Computed values

We ran DD-r²SCANH with spin-orbit coupling on Ba2InNbO6 [Fm-3m] and found that its excess of the smallest direct bandgap over the fundamental bandgap at the DD-r2SCANH level is 0.06 eV.
When barite-type CaSO4 [Pnma] is calculated with hybrid DFT (HSE06), the calculated E_gap is 8.14 eV.
When Mn8Ge [Fmmm] is calculated with DFT (r2SCAN) (remark: the magnetic order is undecided), the net spin moment is 0.00 μ_B/atom.
We ran derived from diffusion Monte Carlo on cohesion (with LDA's fixed nodes) and from the RPA on formation and cohesion (on r²SCAN's orbitals) on BaSbO2I [Cmcm] and found that its RPA underestimation of the cohesive energy is 0.11 eV atom⁻¹.